Simulation summary

We ran r²SCAN+rVV10 on InMe3 adsorbed on hydroxylated rutile SnO2(110), with 4.7 terminal OH and 4.7 bridging OH per nm² (molecularly adsorbed at 0.78 per nm²) (remark: at best metastable, as a reacted form is lower in r2SCAN+rVV10) and found that its net Bader charge of the adsorbate is -0.01 e and its adsorbate-induced shift of the vacuum level is 0.35 eV.

We ran optB88-vdW//r²SCAN+rVV10 on tricarbonyl(1,3-cyclohexadiene)ruthenium adsorbed on a full inhibitor layer of butylphosphonic acid (bound by BuPO3H2 + OH* → PC4H10O3* + H2O; 3.4 per nm²) on a-SiO₂ with an OH site density of 4.1 sites/nm² (lateral cell area: 1.45 nm²) (remark: not checked against measurements; one patch of a glass that a learned potential made; the slab has a lower form) and found that its adsorption energy for molecular (undissociated) adsorption, negative if favorable is -1.00 eV.

We ran optB88-vdW//rev-vdW-DF2 on bromine transfer from adsorbed SiHBr₃ to the Si-terminated TiSi(210) surface (b < c < a setting) to form adsorbed SiHBr₂ (remark: not checked against measurements) and found that its ΔE of reaction with adsorbates at infinite separation is -0.78 eV.

When an In atom (bonded to 4 O; 3.07 Å from the defect) at interstitial H (charge -1; as H on metal; nearest metals Zn at 1.7 Å, In at 1.9 Å, Ga at 2.9 Å, In at 3.1 Å and Ga at 3.5 Å) in amorphous InGaZnO4 (cooled at 270 K/ps) is calculated with r²SCAN (remark: not checked against measurements; a learned potential made the glass; usually not the lowest form at this charge; includes a lasting rearrangement of the glass; without the cell's charged background, about 0.2 eV higher per unit of positive charge; with the core hole its sign may differ), the initial-state indium 1s core-electron binding energy minus its mean value in the film without defects is -0.42 eV and the ΔE_B(In 1s, initial state) with respect to the same site in the defect-free cell is -0.17 eV.

We ran transition-state theory on HSE06-D3(BJ)//r²SCAN+rVV10 on the reaction N-H* + SiMe3(NHSiMe3) → N-SiMe3* + SiMe3(NH2) (first ligand exchange) on β-Si3N4(0001) with 6.0 NH2 and 6.0 NH per nm² (1.50 nm² cell) (remark: r2SCAN+rVV10 missed its lab check on barriers) and found that its log10 k_ads→TS (k in s⁻¹) at 100 °C is -17.0, its log10 k_ads→TS (k in s⁻¹) at 200 °C is -11.0, its log10 k_ads→TS (k in s⁻¹) at 300 °C is -7.1 and its log10 k_ads→TS (k in s⁻¹) at 400 °C is -4.4.

When the reaction N-H* + Mo(NtBu)2(NMe2)2 → N-Mo(NtBu)2(NMe2)* + HNMe2 (Mo(NtBu)2(NMe2)2 = bis(tert-butylimido)bis(dimethylamido)molybdenum) on AlN(0001) slab in which three of every four top aluminum atoms carry NH₂ and the fourth carries NH₃ (lateral cell area: 1.00 nm²) is calculated with ωB97M-V//r²SCAN+rVV10 (remark: r2SCAN+rVV10 missed its lab check on barriers; a lower path may exist; the polar slab has an unscreened field), the E_TS relative to the separated reactants is 0.17 eV.

We ran HSE on V_O + 2 H near the a-SiO₂/a-InGaZnO₄ interface (3.3 Å into the a-InGaZnO₄ from interface 1) (remark: one site in one model; includes a wider rearrangement of the stack; a lower structure may be missing; the passivant doesn't stay bonded at the defect; an unsure charge correction; not checked against measurements) and found that its binding energy of 2 H relative to free atoms (positive = bound), with the Fermi level at the valence band maximum of amorphous InGaZnO₄ is 10.44 eV, its binding energy of 2 H relative to free atoms (positive = bound), with the Fermi level at midgap of amorphous InGaZnO₄ is 7.82 eV and its total detachment energy of 2 H to free atoms, Fermi level at the conduction band edge of amorphous InGaZnO₄ is 5.19 eV.

When V_O near the interface of SiO₂ on Si₀.₅Ge₀.₅(001), Si₀.₅Ge₀.₅ lattice-matched in plane to Si (a-SiO₂ side, 0.7 Å from interface 2, site with 2 Si nearest neighbors) is calculated with r²SCAN (remark: one site in one model; includes a wider rearrangement of the stack; the carrier is trapped on other atoms nearby; the same calculation in HSE06 missed its lab check), the effective Hubbard correlation energy U of the defect at charge 0 is 4.11 eV.

When a Ge dangling-bond site (backing atoms Ge, Ge, O) with incorporated hydrogen in the vicinity of the interface of Al₂O₃ with (001)-oriented Ge (depth 0.8 Å in the Ge, upper (001) face against Al₂O₃, interface 1) is calculated with r²SCAN (remark: one site in one model; shallow levels aren't counted; a lower structure may be missing), the q for all E_F within the Ge band gap is 0.00 e.

We ran ωB97M-V/SMD//B3LYP-D4 on H₃PO₄-assisted hydrolysis of the Si–O bond in the SiO₂ cluster model Si(OH)₃-OSi(OH)₃ in aqueous solution (3 extra explicit H2O, [etchant] = 1 M, associative pathway) (remark: this method missed its lab check; in ωB97M-V/SMD it lies below a neighboring minimum, so is no barrier from that side) and found that its free energy of the hydrogen-transfer transition state TS2 with respect to the isolated reactants at 25 °C is 77.3 kJ/mol.

When the reaction Ru(C2H5)* → Ru* + C2H5* on Ru(0001) is calculated with harmonic transition-state theory on RPBE//rev-vdW-DF2, the lg(k_fwd/s⁻¹) at 200 °C is 2.7, the lg(k_fwd/s⁻¹) at 300 °C is 4.3, the lg(k_fwd/s⁻¹) at 400 °C is 5.5 and the log10 of the reverse rate constant in s⁻¹ at 300 °C, per site at unit coverages is 8.5.

When CH3CH2CHCH2 adsorbed on Mo(110) is calculated with detailed balance with unit sticking on rev-vdW-DF2 (remark: this method missed its lab check on binding energies), the desorption rate constant at 200 °C, log10(k/s⁻¹) is -2.2, the desorption rate constant at 300 °C, log10(k/s⁻¹) is 1.3 and the desorption rate constant at 400 °C, log10(k/s⁻¹) is 3.8.

When gaseous AlH2(nBu) (name: butyldihydridoaluminium) is calculated with r²SCAN-D4//ωB97X-D3(BJ) (remark: not checked against measurements), the adiabatic electron affinity E_ea is 0.39 eV and the vertical detachment energy of the anion is 1.07 eV.

When SiH₂Cl₂ adsorbate on IrSi(011) with Si termination, indexed with axes b < a < c is calculated with rev-vdW-DF2 (remark: some starts fell apart, so it may be short-lived), the d_Cl–Si of the adsorbed species is 2.06 angstrom and the d_max(Si-H) within the adsorbate is 1.52 angstrom.

When substitutional Ti on the Hf site (TiHf) in m-hafnium oxide (total magnetic moment 1 μB for q = +1 and 0 μB for q = 0) is calculated with HSE (remark: such energies were too low in their lab check), the vertical transition energy for radiative electron capture, initial charge state +1 is 4.09 eV.

We ran r²SCAN+rVV10 + SOC on a vacancy of Se beside a vacancy of Se across the layer in free-standing monolayer SnSe (puckered) (remark: an unsure charge correction; such values missed their lab check) and found that its (+2/0) defect level above the top of the valence band is 0.23 eV, its (+2/0) defect level below the bottom of the conduction band is 1.07 eV and its (+2/0) transition level referenced to vacuum is -4.41 eV.

When the gas-phase association complex of MoCl₅ and Si(OH)(CH₃)(OSiH₃)₂ preceding formation of Mo(OSi(CH₃)(OSiH₃)₂)Cl₄ with loss of HCl (doublet; second reactant: a molecular model of a silanol beside a methyl; surface modeled: a low-k organosilicate) is calculated with ωB97X-D3(BJ), the ΔS with respect to the free reactants at 298 K and 1 bar is -199.4 J/(mol K), the Hirshfeld group charge Q of the atoms originating from the first reactant is -0.10 e and the net spin population (α − β) on the first reactant moiety is 0.98.

We ran r²SCAN on a suspended (112)-oriented film, 1.13 nm in thickness, of niobium arsenide (NbAs) (I4₁md) (10-atomic-layer slab, asymmetrically terminated, topmost layer Nb) (remark: not checked against measurements; magnetic here, unlike the bulk, perhaps spuriously) and found that its excess energy with respect to bulk at 0 K is 0.357 eV per atom and its excess energy per unit nominal surface area at 0 K is 1.83 J/m².

We ran r²SCAN-D4//ωB97X-D3(BJ) on HI(g) + e⁻ → I(g) + H⁻(g) (remark: not checked against measurements) and found that its 0 K thermochemical limit for the reaction is 2.30 eV.

When silicon (Si) (Fd3̄m) ((110)[11̄0] shear loading, all other σ_ij = 0) is calculated with r²SCAN, the volumetric strain at a shear strain of 1.4% is 0.0 %, the volumetric strain at a shear strain of 3.5% is 0.0 %, the volumetric strain at a shear strain of 7% is -0.1 %, the volumetric strain at a shear strain of 10.5% is -0.3 %, the volumetric strain at a shear strain of 14% is -0.5 % and the volumetric strain at a shear strain of 17.5% is -0.9 %.

When Co adatom on a free-standing 1H-NbS₂ monolayer with a V_S2 column vacancy (top and bottom S of the same column missing) (adsorption geometry, 46-atom sheet under periodic boundary conditions) is calculated with rev-vdW-DF2, the work function on the side with the atom is 5.99 eV.

We ran r²SCAN+rVV10 on a full inhibitor layer of (dimethylamino)dimethyl(octyl)silane (bound by SiMe2(nOct)(NMe2) → SiC11H26N* + CH3*) on bare W(110) (1.48 nm² cell, 1.3 molecules per nm²) (remark: this method missed its lab check on layers' densities and losses; this form may be reached only by further steps) and found that its average energy change of the reaction per molecule is -3.25 eV and its reaction energy for refilling the vacancy left by the most weakly bound molecule is -2.86 eV.

When m-HfO₂ (P21/c) with 12.5 cat.% Ce clustered on adjacent cation sites (variable-cell relaxation to zero stress, Hf₂₈Ce₄O₆₄ supercell) is calculated with HSE (remark: not checked against measurements), the shortest axis of the pseudocubic unit cell is 5.186 angstrom, the second-longest pseudocubic lattice parameter is 5.204 angstrom and the length of the longest pseudocubic cell edge is 5.363 angstrom.

We ran r²SCAN+rVV10 on the short-circuited ZrN(111)/wz-Al₀.₇₅Sc₀.₂₅N(0001)/ZrN(111) heterostructure with each electrode terminated by its Zr plane (8-cation-layer film, minority cations ordered in zigzag chains, rocksalt ZrN electrodes strained to the film lattice, monodomain with sharp interfaces, at the contact where P points away from the electrode) (remark: not checked against measurements) and found that its number of contacts per unit area between film Sc and electrode Zr atoms is 8.4 per nm², its shortest Sc(film)–Zr(electrode) distance is 3.03 angstrom and its ⟨d⟩ of Sc(film)–Zr(electrode) contacts is 3.06 angstrom.